formula & space group & theory & mean Bader basin volume (Ga) [Å³] & mean Bader basin volume (S) [Å³] & mean Bader basin volume (I) [Å³] \\
\hline
orthorhombic GaSI & Pca2_1, no. 29 & r2SCAN+rVV10 & 13.2 & 28.5 & 49.2 \\